Calculations on ordered In$_{0.8}$Ga$_{0.2}$Sn [Cmmm] with r²SCAN yield a mean Bader basin volume (In) of 25.3 Å³, a mean Bader basin volume (Ga) of 20.1 Å³ and a mean Bader basin volume (Sn) of 27.8 Å³.
Calculations on HfNiRuAl intermetallic [F$\bar{4}$3m] with r²SCAN yield a mean Bader basin volume (Hf) of 12.4 Å³, a mean Bader basin volume (Ni) of 15.4 Å³, a mean Bader basin volume (Ru) of 22.8 Å³ and a mean Bader basin volume (Al) of 7.6 Å³.
Calculations on C26H28N6O4S2 [P-1] with r2SCAN+rVV10 yield a mean Bader basin volume (C) of 9.6 Å³, a mean Bader basin volume (H) of 5.8 Å³, a mean Bader basin volume (O) of 18.1 Å³, a mean Bader basin volume (N) of 15.4 Å³ and a mean Bader basin volume (S) of 15.6 Å³.
Calculations on Li$_{4}$Y$_{3}$ScS$_{8}$ (lithium yttrium scandium sulfide) [R$\bar{3}$m] with r²SCAN yield a mean Bader basin volume (Li) of 3.9 Å³, a mean Bader basin volume (Y) of 14.0 Å³, a mean Bader basin volume (Sc) of 10.3 Å³ and a mean Bader basin volume (S) of 31.2 Å³.
Calculations on Ti$_{3}$V$_{2}$Ga$_{3}$ intermetallic [Immm] with r²SCAN yield a mean Bader basin volume (Ti) of 11.9 Å³, a mean Bader basin volume (V) of 13.6 Å³ and a mean Bader basin volume (Ga) of 19.6 Å³.
With r2SCAN+rVV10, we obtain for wurtzite indium antimonide a mean Bader basin volume (In) of 27.5 Å³ and a mean Bader basin volume (Sb) of 41.8 Å³.
Calculations on MnRh$_{2}$Zn$_{6}$ intermetallic [C2/m] with r²SCAN yield a mean Bader basin volume (Mn) of 11.2 Å³, a mean Bader basin volume (Rh) of 17.6 Å³ and a mean Bader basin volume (Zn) of 12.9 Å³.
Calculations on MgHfWO6 [P42nm] with r²SCAN yield a mean Bader basin volume (Mg) of 4.7 Å³, a mean Bader basin volume (Hf) of 9.9 Å³, a mean Bader basin volume (W) of 8.5 Å³ and a mean Bader basin volume (O) of 13.4 Å³.
Calculations on nitromagnesite (Mg(NO$_{3}$)$_{2}$·6H$_{2}$O) with r2SCAN+rVV10 yield a mean Bader basin volume (N) of 5.5 Å³, a mean Bader basin volume (H) of 1.9 Å³, a mean Bader basin volume (Mg) of 4.6 Å³ and a mean Bader basin volume (O) of 16.8 Å³.
With r²SCAN, we obtain for Ti$_{3}$GaN (titanium gallium nitride) [Pm$\bar{3}$m] a mean Bader basin volume (Ti) of 11.1 Å³, a mean Bader basin volume (Ga) of 24.0 Å³ and a mean Bader basin volume (N) of 11.4 Å³.
Calculations on KBr$_{7}$ (potassium bromide) [Cmcm] with r2SCAN+rVV10 yield a mean Bader basin volume (K) of 21.5 Å³ and a mean Bader basin volume (Br) of 35.4 Å³.
With r²SCAN, we obtain for La$_{2}$NbIr$_{3}$Ge$_{4}$ (lanthanum niobium iridium germanide) [P$\bar{4}$m2] a mean Bader basin volume (La) of 20.7 Å³, a mean Bader basin volume (Nb) of 16.3 Å³, a mean Bader basin volume (Ir) of 23.4 Å³ and a mean Bader basin volume (Ge) of 16.5 Å³.
With r²SCAN, we obtain for MoMn$_{4}$Ga intermetallic [F$\bar{4}$3m] a mean Bader basin volume (Mo) of 16.3 Å³, a mean Bader basin volume (Mn) of 11.7 Å³ and a mean Bader basin volume (Ga) of 14.1 Å³.
With r2SCAN+rVV10, we obtain for ordered BaSb$_{0.5}$As$_{0.5}$ [Cm] a mean Bader basin volume (Ba) of 29.8 Å³, a mean Bader basin volume (Sb) of 44.9 Å³ and a mean Bader basin volume (As) of 40.9 Å³.
With r²SCAN, we obtain for Cu2Zn [I41/amd] a mean Bader basin volume (Cu) of 12.2 Å³ and a mean Bader basin volume (Zn) of 12.0 Å³.
With r²SCAN, we obtain for LaMg4Pd2 [P42/mnm] a mean Bader basin volume (La) of 25.2 Å³, a mean Bader basin volume (Mg) of 8.2 Å³ and a mean Bader basin volume (Pd) of 45.7 Å³.
Calculations on Ti3Cu4Si2 [P-62m] with r²SCAN yield a mean Bader basin volume (Ti) of 10.4 Å³, a mean Bader basin volume (Cu) of 13.7 Å³ and a mean Bader basin volume (Si) of 17.7 Å³.
With r²SCAN, we obtain for Cu$_{2}$C$_{2}$N$_{3}$H$_{2}$Cl$_{2}$ [Imma] a mean Bader basin volume (Cu) of 13.2 Å³, a mean Bader basin volume (C) of 8.4 Å³, a mean Bader basin volume (N) of 12.1 Å³, a mean Bader basin volume (H) of 5.6 Å³ and a mean Bader basin volume (Cl) of 27.1 Å³.
Calculations on Fr2NaCeBr6 [Fm-3m] with r2SCAN+U yield a mean Bader basin volume (Fr) of 47.5 Å³, a mean Bader basin volume (Na) of 9.3 Å³, a mean Bader basin volume (Ce) of 20.5 Å³ and a mean Bader basin volume (Br) of 43.6 Å³.
With r²SCAN, we obtain for Cs2NaTlF6 [Fm-3m] a mean Bader basin volume (Cs) of 32.4 Å³, a mean Bader basin volume (Na) of 8.2 Å³, a mean Bader basin volume (Tl) of 14.5 Å³ and a mean Bader basin volume (F) of 15.7 Å³.
Calculations on Ba$_{2}$PdAg$_{3}$In$_{4}$ intermetallic [P$\bar{4}$m2] with r²SCAN yield a mean Bader basin volume (Ba) of 28.3 Å³, a mean Bader basin volume (Pd) of 25.4 Å³, a mean Bader basin volume (Ag) of 26.4 Å³ and a mean Bader basin volume (In) of 26.0 Å³.
With r²SCAN, we obtain for Zr$_{2}$CoIr$_{3}$Si$_{4}$ (zirconium cobalt iridium silicide) [P$\bar{4}$m2] a mean Bader basin volume (Zr) of 13.8 Å³, a mean Bader basin volume (Co) of 12.5 Å³, a mean Bader basin volume (Ir) of 24.4 Å³ and a mean Bader basin volume (Si) of 9.8 Å³.
With r²SCAN, we obtain for δ-tungsten mononitride [P$\bar{6}$m2] a mean Bader basin volume (W) of 11.3 Å³ and a mean Bader basin volume (N) of 9.0 Å³.
With r2SCAN+rVV10, we obtain for C$_{17}$H$_{20}$N$_{2}$ [P2$_{1}$] a mean Bader basin volume (C) of 10.3 Å³, a mean Bader basin volume (H) of 6.6 Å³ and a mean Bader basin volume (N) of 13.3 Å³.
With r2SCAN+rVV10, we obtain for K3CePu3Se8 [R-3m] a mean Bader basin volume (K) of 22.1 Å³, a mean Bader basin volume (Ce) of 20.2 Å³, a mean Bader basin volume (Pu) of 21.4 Å³ and a mean Bader basin volume (Se) of 39.5 Å³.
With r²SCAN, we obtain for TmNiC$_{2}$ (thulium nickel carbide) [Amm2] a mean Bader basin volume (Tm) of 13.3 Å³, a mean Bader basin volume (Ni) of 12.0 Å³ and a mean Bader basin volume (C) of 10.5 Å³.
Calculations on Na4WO5 [P-1] with r²SCAN yield a mean Bader basin volume (Na) of 7.9 Å³, a mean Bader basin volume (W) of 8.9 Å³ and a mean Bader basin volume (O) of 15.6 Å³.
Calculations on HfTi2Ga [P4/mmm] with r²SCAN yield a mean Bader basin volume (Hf) of 19.0 Å³, a mean Bader basin volume (Ti) of 14.0 Å³ and a mean Bader basin volume (Ga) of 23.0 Å³.
With r2SCAN+U, we obtain for CaV3O(PO4)3 [P21] a mean Bader basin volume (Ca) of 12.5 Å³, a mean Bader basin volume (V) of 8.5 Å³, a mean Bader basin volume (P) of 2.8 Å³ and a mean Bader basin volume (O) of 14.9 Å³.
With r2SCAN+rVV10, we obtain for AlGeI [Cmcm] a mean Bader basin volume (Al) of 9.6 Å³, a mean Bader basin volume (Ge) of 32.1 Å³ and a mean Bader basin volume (I) of 48.9 Å³.
Calculations on ZrRuPtZn intermetallic [F$\bar{4}$3m] with r²SCAN yield a mean Bader basin volume (Zr) of 11.9 Å³, a mean Bader basin volume (Ru) of 18.2 Å³, a mean Bader basin volume (Pt) of 21.1 Å³ and a mean Bader basin volume (Zn) of 11.7 Å³.
Calculations on Sc3Pt2Ga3 [P-62m] with r²SCAN yield a mean Bader basin volume (Sc) of 10.7 Å³, a mean Bader basin volume (Pt) of 25.0 Å³ and a mean Bader basin volume (Ga) of 21.2 Å³.